Calculated properties

- initially bare monoclinic ZrO2(-111), after adsorbing 10.5 HF per nm², removal of one surface atom as H2O(g), 1.33 nm² cell: HSE06//r²SCAN+rVV10 (remark: not checked against measurements; a rebuilt layer, which a real surface needn't reach; an upper bound) removal energy at the easiest site found, with any ligands taken from the surface 0.80 eV
- mixed H/I-terminated Si(100)-(2×1), made from the one-H-per-dimer-atom surface by replacing 5.1 H per nm² with I, removal of one surface atom as SiI2(g), surface area of 1.18 nm² per cell: rev-vdW-DF2//r²SCAN+rVV10 (remark: not checked against measurements; an upper bound) removal energy at the easiest site found, with any ligands taken from the surface 5.06 eV
- Si0.5Ge0.5(100)-(2×1), with one H on each dimer atom, after replacing 3.3 H per nm² by I, removal of one surface atom as SiI4(g), 1.23 nm² cell: rev-vdW-DF2//r²SCAN+rVV10 (remark: not checked against measurements; an upper bound; one random arrangement of the alloy) removal energy at the easiest site found, with any ligands taken from the surface 5.46 eV
- bare Mo(110) following fluorine adsorption, 28.6 × 10¹⁴ cm⁻² F added, removal of one surface atom as MoF6(g), surface area of 0.84 nm² per cell: rev-vdW-DF2//r²SCAN+rVV10 (remark: not checked against measurements; a rebuilt layer, which a real surface needn't reach; an upper bound) removal energy at the easiest site found, with any ligands taken from the surface 2.04 eV
- bare Al(110) following oxygen adsorption, 1.1 × 10¹⁴ cm⁻² O added, removal of one surface atom as Al(g), surface area of 0.90 nm² per cell: rev-vdW-DF2//r²SCAN+rVV10 (remark: not checked against measurements; an upper bound) removal energy at the easiest site found, with any ligands taken from the surface 3.68 eV
- initially bare anatase TiO2(101), after adsorbing 7.8 HF per nm², removal of one surface atom as H2O(g), 1.16 nm² cell: r²SCAN+rVV10 (remark: not checked against measurements; a rebuilt layer, which a real surface needn't reach; an upper bound) removal energy at the easiest site found, with any ligands taken from the surface 0.87 eV
- 1L-MoS$_2$ after adsorption of 11.5 Cl/nm², removal of one surface atom as SCl2(g), surface area of 1.40 nm² per cell: HSE06//r²SCAN+rVV10 (remark: not checked against measurements; a rebuilt layer, which a real surface needn't reach; an upper bound) removal energy at the easiest site found, with any ligands taken from the surface 0.73 eV
- bare Ir(111) following fluorine adsorption, 15.7 × 10¹⁴ cm⁻² F added, removal of one surface atom as IrF6(g), surface area of 0.76 nm² per cell: r²SCAN+rVV10 (remark: not checked against measurements; an upper bound) removal energy at the easiest site found, with any ligands taken from the surface 6.04 eV